Computed values

Formula; Space group; Case; Method; Average distance from Cr to its 2 nearest neighbors [angstrom]
Y2CrFeIn; Pmma; 2 + 2 superlattice; DFT-r2SCAN; 2.110